Simulation summary

r2SCAN gives a Zn atom (bonded to 4 O; 3.63 Å from the defect) at an O vacancy holding one H (charge -1; as H on metal; the missing O was bonded to 2 In, 1 Ga and 1 Zn; nearest metals Zn at 2.0 Å, Ga at 2.1 Å, In at 2.3 Å, In at 2.5 Å and In at 3.2 Å) in a-In–Ga–Zn–O with cation ratio In:Ga:Zn = 3:1:1 (remark: not checked against measurements; a learned potential made the glass; it may ionize in a larger cell; metals trap two of the electrons, and in HSE06 such forms are almost never as stable as charge +1; without the cell's charged background, about 0.2 eV higher per unit of positive charge; with the core hole its sign may differ) an initial-state Zn 1s core-level shift (CLS) from the mean Zn binding energy in the defect-free film of -0.40 eV and an initial-state ΔBE(Zn 1s) vs. the same atom without the defect of 0.10 eV. r2SCAN predicts that a Zn atom (neighbours O at 1.90, 1.93 and 2.11 Å; H at 1.55 Å; nearest metal Zn at 2.55 Å; 1.55 Å from the defect) at an O vacancy with one H 3.5 Å away (charge -1; as H on metal; the missing O was bonded to 1 In and 3 Zn; the metals nearest to the vacant site are Zn at 1.5 Å, Zn at 2.0 Å, Zn at 2.1 Å, In at 2.1 Å and In at 3.5 Å) in amorphous In-Zn oxide (In:Zn = 1:3) (remark: not checked against measurements; a learned potential made the glass; it may ionize in a larger cell; metals trap two of the electrons, and in HSE06 such forms are almost never as stable as charge +1; without the cell's charged background, about 0.2 eV higher per unit of positive charge; with the core hole its sign may differ) has an initial-state Zn 1s core-level shift (CLS) from the mean Zn binding energy in the defect-free film of 0.88 eV and an initial-state ΔBE(Zn 1s) vs. the same atom without the defect of 0.86 eV.